DFT-r2SCAN run on a-Al₂O₃/a-SiO₂ interface with a nearby oxygen vacancy, 5.2 Å into the amorphous Al2O3 from interface 1, at a site bonded to 4 Al (remark: one site in one model; shallow levels aren't counted; a nearby site is lower; a lower state of another sort isn't counted; includes a wider rearrangement of the stack; a lower structure may be missing) finished: stable charge with the Fermi level at the VBM of amorphous Al2O3 = 2 e, stable charge with the Fermi level at the CBM of amorphous Al2O3 = -2 e